Computed values

r2SCAN predicts that P substituting for N in Ti3InN [Pm-3m] (1 in 8) has a calculated HOMO-LUMO energy gap ΔEHL of 0.000 eV.
SOGGA11 gives a neutral missing S atom (site 4 of 4) in VCsP2S7 [C2, monoclinic] (33 atoms per supercell, pure elements as reference) (remark: doubtful: it includes the strain energy of another functional's geometry) an E_form of 0.57 eV.
AM05 predicts that L12 Pt3Ti [Pm-3m, cubic] has a DOS near EF (about ±0.4 eV) of 0.803 states/eV per atom.
HSE06 gives a slab model of the (001) surface of Pb2O3 (lead sesquioxide) (≈9 Å thick, Pb → Si substitution at the outermost Pb sites) a calculated bandgap energy of 0.69 eV.
PET-MAD-S 1.6 (machine-learned potential) predicts that the (11-20) surface plane of RbSbTe2 [R3m, rhombohedral] (8.9 Å thick film) has a surface energy σ of 0.18 J/m².
r2SCAN+SOC gives a neutral Au-on-Ti antisite (8-fold site) in Ti2Pd2Au2InAl [P-4m2] (32-atom cell, from the pure elements) an E_form of 1.50 eV.
optPBE-vdW predicts that the (001) surface plane of Pd2Pt8Rh [C2/m, monoclinic] (17.8 Å thick film) (remark: doubtful: it includes the strain energy of another functional's geometry) has a surface energy σ of 1.89 J/m².
HSE06 gives the (001) surface plane of VMo2O6 [P42/mnm, tetragonal] (4.2 Å thick film) a calculated bandgap energy of 1.93 eV.
PBEsol predicts that Ta2Se [P4/nmm, tetragonal] has a DOS near EF (about ±0.4 eV) of 0.603 states/eV per atom.
PBEsol gives Ga2TiHf2 [P4/mbm, tetragonal] a bulk modulus of 131 GPa.
HSE06 gives CuAgHgSiS4 [Pc] an energy of mixing ΔE_mix (reference states: Cu2HgSiS4 and Ag2HgSiS4, both in space group Pmn21) of 4.411 meV per atom.
PET-OMat-S (machine-learned potential) gives YRhCd4 [F-43m] a Hill-averaged Poisson ratio of 0.302, a vL (polycrystal) of 3.952 km/s, a polycrystalline transverse sound velocity of 2.104 km/s and a Debye temperature ΘD from the average sound velocity of 253.9 K.
r2SCAN predicts that a Sc dopant on a Ga site in cubic spinel zinc gallate (1-in-8 replacement) has an energy of substitution of -3.80 eV.
vdW-DF2 predicts that the (10-11) surface plane of hexagonal close-packed nickel (5.6 Å thick film) has a DOS near EF (about ±0.2 eV) of 2.093 states/eV per atom, a spin polarization ratio near the Fermi energy of -84.67 % and a largest local magnetic moment (spin contribution) of 0.718 μB.
HISS gives the (11-20) surface plane of AlCu2Ni [R3m, rhombohedral] (5.2 Å thick film) (remark: doubtful: it includes the strain energy of another functional's geometry) a surface energy σ of 1.57 J/m².
PBEsol gives Nb3WMo8 [Immm] a mean atomic volume of 15.8 Å³/atom.
LDA predicts that the (110) surface plane of NiPtFe4 [Pmmm, orthorhombic] (4.2 Å thick film) has a calculated bandgap energy of 0.00 eV.
HSE06 gives InAuTe2 [P21, monoclinic] a calculated widest band gap in the vicinity of the Fermi level of 0.716 eV and a calculated HOMO-LUMO energy gap ΔEHL of 0.716 eV.
r2SCAN+D3(BJ) predicts that neutral Cd on the Sn site (site 1 of 2) in SnCdO2 [Pmm2, orthorhombic] (cell size N_atoms = 24) (remark: doubtful: a label or description may not fit the structure that was computed) has a calculated HOMO-LUMO energy gap ΔEHL of 0.398 eV.
r2SCAN predicts that Co8C3N [C2/m, monoclinic] has a mass density of 8.078 g/cm3, an average distance from each atom to its closest neighbor of 1.875 Å, an a-axis lattice constant of 8.598 Å, a b of 5.691 Å, a c-axis length of 6.122 Å and an interaxial angle β in the conventional cell of 134.3 degrees.
r2SCAN predicts that neutral Sb on the Cu site in CuTi5Sb2 [C2/c, monoclinic] (32 atoms per supercell, pure elements as reference) has an E_form of -1.57 eV.
rVV10 gives TiTe5 [Cmcm, orthorhombic] (remark: doubtful) a DOS near EF (about ±0.4 eV) of 0.292 states/eV per atom.
N12 predicts that the (010) surface plane of CuAg5 [Cm, monoclinic] (8.5 Å thick film) has an electron work function of 3.85 eV.
r2SCAN predicts that Au2Pd25Nb9 [Cm, monoclinic] (two solute atoms near each other) has a minimum distance between the two gold atoms of 2.845 Å.